Computed values

As on Si's site next to vanadium (V, which isn't a vacancy) on Si's site in 4H-SiC (P63mc) (4H polytype, charge 0, spin 1, on the hexagonal site of Si and the quasi-cubic site of Si, about Cs symmetry, nucleus: As with 4 C at 1.89 to 1.94 Å, part of the defect, 3.17 Å from the atom with the most spin) was studied in PBEsol on HSE06 geometries, where its ⁷⁵As nuclear quadrupole coupling constant equals -25.0 MHz and its N↑ − N↓ in the atom's Voronoi cell equals 0.021 electrons.
Within HSE, a defect pair of a H interstitial defect and Al-site B (H_i–B_Al) in 2H-aluminum nitride (charge 0, spin 1/2, about Cs symmetry, nucleus: B with 3 N at 1.60 Å and 2 Al at 2.45 to 2.46 Å, part of the defect and with the most spin) (remark: this charge is never the stable one; in a test radical the isotropic part was over 25% off the all-electron value) is found to have a principal ¹¹B hyperfine coupling constant of smallest magnitude of 85.7 MHz, a middle ¹¹B hyperfine tensor eigenvalue (ordered by magnitude) of 85.8 MHz, a boron-11 HFC principal value (largest in magnitude) of 193 MHz and a part of the ¹¹B hyperfine constant a_iso due to core-electron spin polarization of -48.8 MHz.
Within ωB97M-V/SMD//B3LYP-D4, the oxidative attack of aqueous ClO⁻ on the Si–Ge bond of the SiH(OH)2–GeH3 cluster model of SiGe (multistep oxidation in 1 M etchant with 3 extra explicit solvent waters) (remark: this method missed its lab check) is found to have an E_elec(RC) rel. to isolated reactants of -58.3 kJ mol⁻¹, an electronic energy of TS1 (Si–O bond formation) relative to the isolated reactants of -38.7 kJ mol⁻¹, an electronic energy of the adduct intermediate relative to the separated reactants of -48.0 kJ mol⁻¹, an electronic energy of the second transition state relative to the separated reactants (Ge-O forms, Si-Ge breaks and O-Cl breaks) of -34.7 kJ/mol and a ΔE_elec of the product complex vs. separated reactants of -528.5 kJ mol⁻¹.
An O atom (neighbours Zn at 2.04 Å (which has 4 O), Zn at 2.05 Å (4 O), Zn at 2.07 Å (4 O), In at 2.07 Å (4 O); 2.31 Å from the defect) at an O vacancy (charge +2; the missing O was bonded to 2 In and 2 Zn; nearest metals In at 2.1 Å, In at 2.2 Å, Zn at 2.4 Å, Zn at 2.7 Å and Zn at 3.3 Å) in amorphous In-Zn oxide (In:Zn = 1:1) was studied in LAK ΔSCF on r2SCAN geometries (remark: not checked against measurements; a learned potential made the glass; without the cell's charged background, about 0.2 eV higher per unit of positive charge), where its XPS chemical shift ΔEb of the O 1s level relative to its mean in the defect-free film equals 0.49 eV.
Within r2SCAN+rVV10 on r2SCAN geometries, an added Co atom in a-Na2Si2O5 (defect charge 0, ensemble average over cells) (remark: not checked against measurements; a learned potential made the glass; an electronic state is unsure; a lower path may be missing) is found to have an overall barrier to travel 10 Å from the most stable position of 1.84 eV.
Within r2SCAN+rVV10, the band of the bend of OH bonded to two Zn (mixed with the bend of OH bonded to Ga; the higher in wavenumber of 2 such; one mode per cell) at the reacting site after the step O-HfCl3* + H2O → O-HfCl2(OH)* + HCl (earlier: HfCl4 binds at O-H and loses Cl as HCl) on amorphous InGaZnO4 with 6.9 OH per nm² (1.2 nm² cell) (remark: not checked against measurements; one small patch, and a learned potential made the glass; other bonds also changed, which the equation doesn't show; the product may have lower forms) is found to have an IR intensity per cell from the dynamic dipole normal to the surface of 0.0 km/mol.
Al-site Sc (Sc_Al) in monoclinic ordered Ga0.125Al0.875N (Cm) (ordered alloy, Wyckoff position 2a, coordinated by 4 N at an average distance of 1.90 Å) was studied in r²SCAN, where its nearest-neighbour Sc–N distance, charge state +1 equals 2.02 Å, its off-centre displacement of the Sc atom at charge +1 equals 0.11 Å, its nearest-neighbour Sc–N distance, charge state 0 equals 2.05 Å and its off-centre displacement of the Sc atom at charge 0 equals 0.06 Å.
Within r2SCAN+rVV10, Bi-site Y (Y_Bi) in α-bismuth(III) selenide is found to have a nearest-neighbour Y–Se distance, charge state 0 of 2.86 Å and an off-centre displacement of the Y atom at charge 0 of 0.12 Å.
an added Au atom in a-La2O3 (electron chemical potential at midgap) was studied in HSE06 on r2SCAN geometries (remark: not checked against measurements; a learned potential made the glass), where its most stable charge state equals 1 e.
diffusion of the pair of substitutional Nb and a vacancy on Al sites along the Σ5 (310)[001] symmetric tilt grain boundary in L12 Al3Sc was studied in r²SCAN (remark: not checked against measurements), where its defect formation energy at the boundary minus that of the same defect in bulk Al3Sc equals -2.57 eV.
the aqueous-phase attack of the H2F3⁻ ion that cleaves the Si–N bond of Si(NHSiH3)(NH2)2-NH2 (a cluster representing silicon nitride) (3 extra explicit H2O, [etchant] = 1 M, associative pathway) was studied in r2SCAN-D4/SMD//B3LYP-D4 (remark: this method missed its lab check; ωB97M-V's Si-N barriers are far below those from measured etch rates), where its largest free energy barrier at 25 °C measured from the reactants or any preceding minimum equals 27.3 kJ mol⁻¹ and its base-10 logarithm of the per-bond Eyring rate in s⁻¹ at 25 °C and an etchant concentration of 1 mol L⁻¹ equals 8.0.
Rh on In's site in bixbyite In2O3 (Ia-3) (on the In site with 6 O neighbours at a mean 2.18 Å, net spin 1 μB at charge +1 and 0 μB at charge 0) was studied in DD-r2SCAN (remark: such values missed their lab check), where its relaxation energy in charge state +1, from the equilibrium geometry of charge state 0 equals 0.69 eV, its dimensionless Huang–Rhys coupling constant S for the defect relaxing in charge state +1 from its charge 0 geometry equals 13, its effective harmonic phonon energy of the q = +1 potential energy curve in the +1/0 configuration coordinate diagram equals 50 meV, its relaxation energy in charge state 0, from the equilibrium geometry of charge state +1 equals 0.74 eV, its dimensionless Huang–Rhys coupling constant S for the defect relaxing in charge state 0 from its charge +1 geometry equals 14 and its effective harmonic phonon energy of the q = 0 potential energy curve in the +1/0 configuration coordinate diagram equals 49 meV.
Within r²SCAN, a Ga atom (bonded to 4 O; 3.07 Å from the defect) at an O vacancy (charge +2; the missing O was bonded to 3 Ga; nearest metals Ga at 1.6 Å, Ga at 2.1 Å, Ga at 2.2 Å, Ga at 3.1 Å and Ga at 3.3 Å) in amorphous Ga2O3 (remark: not checked against measurements; a learned potential made the glass; includes a lasting rearrangement of the glass; without the cell's charged background, about 0.2 eV higher per unit of positive charge; with the core hole its sign may differ) is found to have an initial-state ΔBE(Ga 1s) vs. the Ga mean in the defect-free film of -0.15 eV and a change in the atom's initial-state Ga 1s binding energy on introducing the defect of -0.13 eV.
Within ωB97M-V/C-PCM//B3LYP-D4 with no outer waters, the aqueous equilibrium [In(C6H5N3)(H2O)5]³⁺ + C6H5N3 ⇌ [In(C6H5N3)2(H2O)4]³⁺ + H2O (ligand, in any protonation state: benzotriazole) (remark: the same calculation in ωB97M-V/SMD missed its lab check) is found to have a common logarithm of the equilibrium binding constant at 25 °C of 2.4.
A free-standing [001] nanowire (d = 0.45 nm) of tetragonal diplatinum silicide (Pt2Si) (I4/mmm) (wire stoichiometry Pt4Si2, 6 atoms in the 1D unit cell) was studied in RPBE on rescaled r2SCAN geometries (remark: partly reconstructed from the ideal cut), where its smeared DOS at EF (Fermi level inside the gap) equals 0.512 states/(eV atom).
cubic cobalt aluminide (CoAl) (Pm-3m) (relaxed [111] tensile loading at a fixed hydrostatic pressure of 8 GPa, with the pressurized crystal as the stress and strain reference) was studied in r²SCAN (remark: not checked against measurements; run without spin, though a magnetic state lies lower at the highest stress), where its ideal tensile strength (first maximum of the true stress) equals 39.0 GPa and its nominal tensile strain at the stress maximum equals 27.5 %.